DFT results

* zinc-blende aluminium phosphide: HSE06@PBE calculated widest gap near the Fermi level 2.303 eV, calculated gap between filled and empty levels 2.303 eV; vs observed: band gap 2.49 eV
* Sn3SiC4 (P-43m): vdW-DF-C09 calculated widest gap near the Fermi level 1.704 eV, calculated gap between filled and empty levels 1.704 eV
* BC2N (Pmm2), neutral boron on the carbon site (next to 2 C and 2 N), supercell of 32 atoms: DFT-LDA calculated widest gap near the Fermi level 1.718 eV, calculated gap between filled and empty levels 0.000 eV; vs observed: undoped BC2N (phase not stated): band gap 2.0 eV
* Al4PAs3 (Amm2): DFT-LDA calculated widest gap near the Fermi level 1.373 eV, calculated gap between filled and empty levels 1.373 eV